DFT results

compound; system; theory; remark; singlet–triplet electronic energy gap (ES − ET) [eV]
gaseous MoO(OMe)⁺; triplet, cation of: methoxooxomolybdenum; B2GP-PLYP-D3(BJ)//ωB97X-D3(BJ); the singlet is spin-contaminated, so the true gap is probably about twice this; 0.28